DFT results

With RPBE, we obtain for a single Ni adatom on two layers of pseudomorphic Ni on Cu(100) (remark: not checked against measurements; the added element's arrangement is assumed) a lowest-barrier direction's hop activation energy of 0.714 eV and an Ea for exchange with a surface atom of 0.670 eV.
Calculations on Ti/Ru(0001) (single adatom, 1 ML H in fcc hollows) with rev-vdW-DF2 (remark: the same calculation in r2SCAN+rVV10 missed its lab check on barriers; it has partly or wholly broken a bond of the surface) yield a lowest-barrier direction's hop activation energy of 0.580 eV.